Simulation summary

baddeleyite (zirconia), germanium–hafnium defect pair (Ge$_{\mathrm{Zr}}$–Hf$_{\mathrm{Zr}}$), q = +1, S = 1/2, approximately C1 symmetry / PBEsol on HSE06 geometries / total net spin on germanium atoms 0.00 electrons / total net spin on hafnium atoms -0.01 electrons / total net spin on oxygen atoms 1.03 electrons / total net spin on zirconium atoms -0.01 electrons
amorphous indium gallium zinc oxide with an atomic ratio of In:Ga:Zn = 1:4:1, O atom (bonded to 4 Ga; to 3 Ga without the defect; 3.81 Å from the defect) at an O vacancy holding one H (charge -1; as H on metal; the missing O was bonded to 1 In, 1 Ga and 2 Zn; nearest metals Zn at 1.9 Å, Zn at 2.0 Å, Ga at 2.2 Å, In at 2.2 Å and Ga at 3.4 Å) / LAK on r²SCAN geometries (remark: such values missed their lab check; a learned potential made the glass; metals trap two of the electrons, and in HSE06 such forms are almost never as stable as charge +1; includes a lasting rearrangement of the glass) / oxygen-17 quadrupolar coupling C_Q -4.59 MHz